According to DFT (PBE), Ag₅PS₄ICl in Pm, No. 6 (remark: doubtful: it includes the strain energy of another functional's geometry) has an energy of mixing from Ag5PS4I2 and Ag5PS4Cl2 in the Amm2 structure of -2.336 meV/atom.